First-principles data

cadmium telluride (CdTe), Cl_Te-As_Te, Cs-symmetric defect, net charge 0; RPBE at r²SCAN's lattice (remark: the structure may be metastable in r2SCAN); mean Cl–Cd distance over 3 neighbors of the defect Cl atom in a 64-site cell with one k-point: 2.817 Å